## Pd3Be (space group Cmcm)
r²SCAN results
remark: not checked against measurements
spin-summed Fermi surface area: 25.6 Å⁻²
mean Fermi velocity v_F: 7.06 ×10⁵ m/s
DOS at E_F: 0.304 states/(eV atom)

## HfOsGe (space group P-62m)
HSE06 results
remark: not checked against measurements; the lattice has imaginary phonons at 295 K in one or more functionals
spin-summed Fermi surface area: 18.5 Å⁻²
mean Fermi velocity v_F: 6.66 ×10⁵ m/s
DOS at E_F: 0.318 states/(eV atom)